DFT results

A neutral P vacancy defect (Vac_P) in CaAg4P2 (#65) (35-atom cell, chemical potentials of the pure elements) was studied in SevenNet-l3i5 (machine-learned potential), where its formation energy equals 0.2 eV.

The neutral As self-interstitial (As_i) in In2Ga2AsSb3 (#6) (32-atom cell, chemical potentials of the pure elements) was studied in r2SCAN+rVV10 (remark: doubtful: it includes the strain energy of another functional's geometry), where its formation energy equals 1.3 eV.

Within BLYP, a neutral Ga-on-In antisite defect (Ga_In) (site 1 of 2) in In2GaAl5N8 (#8) (32-atom cell, chemical potentials of the pure elements) (remark: doubtful: it includes the strain energy of another functional's geometry) is found to have a formation energy of -1.9 eV.

Within DFT-LDA, a neutral Ti-on-Ge antisite defect (Ti_Ge) in TiIrCoGe (#119) (32-atom cell, chemical potentials of the pure elements) (remark: doubtful: it includes the strain energy of another functional's geometry) is found to have a formation energy of -0.2 eV.

Within WC, a neutral S vacancy defect (Vac_S) (site 5 of 6) in HgZnS2 (#6) (24-atom cell, chemical potentials of the pure elements) is found to have a formation energy of 2.0 eV.

A neutral Sn vacancy defect (Vac_Sn) in MnSn2SbO8 (#65) (24-atom cell, chemical potentials of the pure elements) was studied in SCAN (remark: doubtful: it includes the strain energy of another functional's geometry), where its formation energy equals 9.1 eV.

Within DFT (PBEsol), a neutral Mg-on-Zn antisite (site 1 of 4) in MgCd2Zn4Te7 (R3m) (42-atom cell, from the pure elements) is found to have a formation energy of -0.8 eV.

Within HSE06 hybrid DFT, a neutral Sn-on-Au antisite defect (Sn_Au) in Pd2AuSn4 (#166) (28-atom cell, chemical potentials of the pure elements) (remark: doubtful: it includes the strain energy of another functional's geometry) is found to have a formation energy of 0.5 eV.

Within HSE06 hybrid DFT, a neutral S-on-Se antisite defect (S_Se) (site 2 of 4) in Ge2SSe (#8) (48-atom cell, chemical potentials of the pure elements) (remark: doubtful: it includes the strain energy of another functional's geometry) is found to have a formation energy of 0.0 eV.

Within HSE06 hybrid DFT, a neutral Hf-on-Pt antisite defect (Hf_Pt) in HfPtPd2 (#123) (32-atom cell, chemical potentials of the pure elements) (remark: doubtful: it includes the strain energy of another functional's geometry) is found to have a formation energy of 3.3 eV.

A neutral In vacancy defect (Vac_In) (next to 4 As) in In3GaAs3Sb (#38) (32-atom cell, chemical potentials of the pure elements) was studied in MACE-MPA-0 (machine-learned potential), where its formation energy equals 1.7 eV.

A neutral Sr interstitial in Sr4RuGaO8 (Cmmm) (28-atom cell, from the pure elements) was studied in optB86b-vdW (remark: not the ground state; doubtful: it includes the strain energy of another functional's geometry), where its formation energy equals 1.4 eV.

A neutral Zr vacancy defect (Vac_Zr) (next to 3 C and 3 N) in HfZrCN (#156) (32-atom cell, chemical potentials of the pure elements) was studied in PET-MAD-S 1.6 (machine-learned potential), where its formation energy equals 6.5 eV.

Within DFT (PBEsol), a neutral Nb vacancy defect (Vac_Nb) in NbTi3Si3Ge (#6) (32-atom cell, chemical potentials of the pure elements) (remark: doubtful: the cell, or its vacuum, may be too small for this result) is found to have a formation energy of 1.5 eV.

A neutral Sb vacancy defect (Vac_Sb) in SrScSb (#139) (30-atom cell, chemical potentials of the pure elements) was studied in rev-vdW-DF2 (remark: doubtful: it includes the strain energy of another functional's geometry), where its formation energy equals 4.0 eV.

A neutral Ge-on-Mn antisite defect (Ge_Mn) (site 1 of 3) in Mn4Fe2GeSi (#115) (32-atom cell, chemical potentials of the pure elements) was studied in r2SCAN+rVV10, where its formation energy equals 0.1 eV.

Within DFT (PBEsol), a neutral O vacancy defect (Vac_O) (site 1 of 4) in Ba2Ti5O9 (#123) (32-atom cell, chemical potentials of the pure elements) is found to have a formation energy of 6.8 eV.

A neutral Al vacancy (next to 4 P) in GaAl2P2Sb (Imm2) (30-atom cell, from the pure elements) was studied in HSE06 hybrid DFT (remark: doubtful: it includes the strain energy of another functional's geometry), where its formation energy equals 5.2 eV.

A neutral N vacancy defect (Vac_N) in Ca9Bi3N2 (#164) (28-atom cell, chemical potentials of the pure elements) was studied in DFT-LDA, where its formation energy equals 4.4 eV.

Within r2SCAN+rVV10, a neutral Sn vacancy in SnMoSe4 (Cm) (36-atom cell, from the pure elements) is found to have a formation energy of 1.5 eV.

Within r2SCAN+SOC, a neutral C-on-N antisite in Zr2Nb2CN (P4mm) (24-atom cell, from the pure elements) is found to have a formation energy of 0.9 eV.

Within r2SCAN meta-GGA, a neutral Te vacancy defect (Vac_Te) in AgCuIn2Se2Te2 (#5) (32-atom cell, chemical potentials of the pure elements) is found to have a formation energy of 2.1 eV.

Within rVV10, a neutral S-on-In antisite defect (S_In) (site 2 of 2) in In2Ga2S3Se (#160) (32-atom cell, chemical potentials of the pure elements) is found to have a formation energy of 2.3 eV.

Within r2SCAN+rVV10, a neutral S vacancy (site 3 of 3) in Pb4SnS5 (C2/m) (30-atom cell, from the pure elements) is found to have a formation energy of 2.6 eV.

Within HSE06 hybrid DFT, a neutral Ga vacancy defect (Vac_Ga) (site 2 of 5) in Sc3ZrGa12 (#123) (32-atom cell, chemical potentials of the pure elements) (remark: doubtful: it includes the strain energy of another functional's geometry) is found to have a formation energy of 0.7 eV.

Within HSE06 hybrid DFT, a neutral Co-on-Si antisite in TaCoSi (Pnma) (24-atom cell, from the pure elements) (remark: doubtful: it includes the strain energy of another functional's geometry) is found to have a formation energy of 3.5 eV.

Within r2SCAN meta-GGA, the neutral In self-interstitial (In_i) in SrLa5In6 (#71) (24-atom cell, chemical potentials of the pure elements) is found to have a formation energy of 1.3 eV.

Within r2SCAN meta-GGA, a neutral Lu-on-Rh antisite (next to 6 Lu and 3 Sn) in LuRhSn (P31m) (27-atom cell, from the pure elements) is found to have a formation energy of 2.7 eV.

Within r2SCAN-L, a neutral Ru-on-Nb antisite in Nb2RuPd5 (Pbam) (32-atom cell, from the pure elements) (remark: doubtful: it includes the strain energy of another functional's geometry) is found to have a formation energy of 2.4 eV.

Within r2SCAN meta-GGA, a neutral Ga vacancy defect (Vac_Ga) in Sr5Au2Ga (#69) (32-atom cell, chemical potentials of the pure elements) is found to have a formation energy of 1.4 eV.

Within optB88-vdW, the neutral Ga self-interstitial (Ga_i) in InGa7P2As6 (#35) (32-atom cell, chemical potentials of the pure elements) (remark: doubtful: it includes the strain energy of another functional's geometry) is found to have a formation energy of 3.4 eV.

A neutral Te vacancy defect (Vac_Te) in Pb2SeTe (#129) (32-atom cell, chemical potentials of the pure elements) was studied in AM05 (remark: doubtful: it includes the strain energy of another functional's geometry), where its formation energy equals 2.0 eV.